Task: estimate the GGA-PBE result for orthorhombic Cd3F2Br2Cl2 (Fmmm).
Answer: unit-cell parameter a 8.621 Å, lattice constant b 10.79 Å, lattice constant c 11.58 Å, theoretical density 3.735 g/cm3, mean nearest-neighbour (NN) spacing 2.408 Å and minimum first-shell coordination distance d_min of F 2.155 Å

Q: What does GGA-PBEsol give for ScAl3O6 (R3)?
A: The B_0 is 219 GPa.

Task: estimate the GGA-PBEsol result for cubic perovskite CsCdF3 (Pm-3m) (-2% uniaxial strain along [110]).
Answer: cell volume per atom 17.8 Å³ per atom

Q: What does GGA-PBEsol give for TiSnSi2O8 (P-4m2) (remark: doubtful)?
A: The average Ti-site bond length (4 nearest neighbors) is 1.803 Å.